- zinc-blende GaAs in F-43m, Cr on Ga's site, charge -1, 4 unpaired electrons, no free-carrier scattering, 1e20 defects/cm³: HSE06 (partly with r²SCAN force constants) + T-matrix and Boltzmann transport (remark: the same calculation in r2SCAN missed its lab check on dopants that give free carriers; the defect's scattering is probably a little low; leaves out scattering by the defect's spin or reorientation; rough, as its electronic state depends on the k-points) κ_L at 200 K 24.1 W m⁻¹ K⁻¹, κ_L at 400 K 14.9 W m⁻¹ K⁻¹, κ_L at 600 K 10.8 W m⁻¹ K⁻¹
- 3C-SiC in F-43m, point defect H(i), charge -1, no free-carrier scattering, 1e20 defects/cm³: HSE06 (partly with r²SCAN force constants) + T-matrix and Boltzmann transport (remark: the same calculation in r2SCAN missed its lab check on dopants that give free carriers; the defect's scattering is probably a little low; may not be converged in the phonon mesh) κ_L at 200 K 559 W m⁻¹ K⁻¹, κ_L at 400 K 254 W m⁻¹ K⁻¹, κ_L at 600 K 169 W m⁻¹ K⁻¹
- sapphire (Al2O3), point defect H(i), charge -1, no free-carrier scattering, 1e20 defects/cm³, averaged over directions: PBEsol (partly with r²SCAN force constants) + T-matrix and Boltzmann transport (remark: the same calculation in r2SCAN missed its lab check on dopants that give free carriers; the defect's scattering is probably a little low) κ_L at 200 K 56.1 W m⁻¹ K⁻¹, κ_L at 400 K 22.8 W m⁻¹ K⁻¹, κ_L at 600 K 14.9 W m⁻¹ K⁻¹
- C in Fd-3m, point defect H(C), charge -1, 2 unpaired electrons, H relaxed off the site, no free-carrier scattering, 1e20 defects/cm³: r²SCAN + T-matrix and Boltzmann transport (remark: this method missed its lab check on dopants that give free carriers; leaves out scattering by the defect's spin or reorientation) κ_L at 200 K 1560 W m⁻¹ K⁻¹, κ_L at 400 K 583 W m⁻¹ K⁻¹, κ_L at 600 K 459 W m⁻¹ K⁻¹
- wurtzite AlN in P63mc, Pb on Al's site, charge +1, no free-carrier scattering, 1e20 defects/cm³, averaged over directions: HSE06 (partly with r²SCAN force constants) + T-matrix and Boltzmann transport (remark: the same calculation in r2SCAN missed its lab check on dopants that give free carriers; the defect's scattering is probably a little low; from a small supercell, whose images affect the defect strongly) κ_L at 200 K 142 W m⁻¹ K⁻¹, κ_L at 400 K 95.4 W m⁻¹ K⁻¹, κ_L at 600 K 70.6 W m⁻¹ K⁻¹
- diamond cubic Si in Fd-3m, point defect Zr(Si), neutral, Zr relaxed off the site, 1e20 defects/cm³: r²SCAN + T-matrix and Boltzmann transport (remark: this method missed its lab check) κ_L at 200 K 88.1 W m⁻¹ K⁻¹, κ_L at 400 K 49.7 W m⁻¹ K⁻¹, κ_L at 600 K 36.2 W m⁻¹ K⁻¹
- alpha-Ga2O3 in R-3c, Na on Ga's site, charge -2, no free-carrier scattering, 1e20 defects/cm³, averaged over directions: PBEsol (partly with r²SCAN force constants) + T-matrix and Boltzmann transport (remark: the same calculation in r2SCAN missed its lab check on dopants that give free carriers; the defect's scattering is probably a little low) κ_L at 200 K 23.3 W m⁻¹ K⁻¹, κ_L at 400 K 10.4 W m⁻¹ K⁻¹, κ_L at 600 K 6.84 W m⁻¹ K⁻¹
- c-BAs, arsenic monovacancy (V_As), charge +1, no free-carrier scattering, 1e20 defects/cm³: HSE06 (partly with r²SCAN force constants) + T-matrix and Boltzmann transport (remark: the same calculation in r2SCAN missed its lab check on dopants that give free carriers; from a small supercell, whose images affect the defect strongly; a lower structure may have been missed; this charge state may not be the stable one) κ_L at 200 K 132 W m⁻¹ K⁻¹, κ_L at 400 K 82.4 W m⁻¹ K⁻¹, κ_L at 600 K 66.0 W m⁻¹ K⁻¹
- hexagonal GaN, point defect Zn(Ga), charge -1, no free-carrier scattering, 1e20 defects/cm³, averaged over directions: r²SCAN + T-matrix and Boltzmann transport (remark: this method missed its lab check on dopants that give free carriers; the defect's scattering is probably a little low) κ_L at 200 K 304 W m⁻¹ K⁻¹, κ_L at 400 K 138 W m⁻¹ K⁻¹, κ_L at 600 K 90.6 W m⁻¹ K⁻¹
- BN in F-43m, point defect As(i), charge +3, no free-carrier scattering, 1e20 defects/cm³: HSE06 (partly with r²SCAN force constants) + T-matrix and Boltzmann transport (remark: the same calculation in r2SCAN missed its lab check on dopants that give free carriers; the defect's scattering is probably a little low) κ_L at 200 K 384 W m⁻¹ K⁻¹, κ_L at 400 K 209 W m⁻¹ K⁻¹, κ_L at 600 K 186 W m⁻¹ K⁻¹